First-principles data

When a 2D sheet of P (P-3m1) (3 layers) is calculated with HSE06+D3(BJ), the CBM depth below vacuum is 4.4 eV.

We ran r²SCAN on the (100) surface of Ga2AsSb (Pmn21) (6.2 Å film) and found that its CBM depth below vacuum is 4.7 eV.

We ran vdW-DF-C09 on the Ba2PoMnO6 (110) surface (Fm-3m) (11.6 Å film) (remark: not the ground state) and found that its CBM depth below vacuum is 3.5 eV.

We ran TASK on a 2D sheet of ZrSnSe4 (P2_1/m) (1 layer) and found that its CBM depth below vacuum is 4.9 eV.

When the Zn4S3Te (11-20) surface (R3m) (9.8 Å film) is calculated with r²SCAN, the CBM depth below vacuum is 3.4 eV.

When the GaAlAsSb (010) surface (Pmc2_1) (21.6 Å film) is calculated with WC, the CBM depth below vacuum is 4.4 eV.

When the CoOsF6 (11-20) surface (R-3) (7.8 Å film) is calculated with HSE06, the CBM depth below vacuum is 6.0 eV.

When the Zn2CdS3 (110) surface (Cmc2_1) (17.5 Å film) is calculated with r²SCAN, the CBM depth below vacuum is 3.8 eV.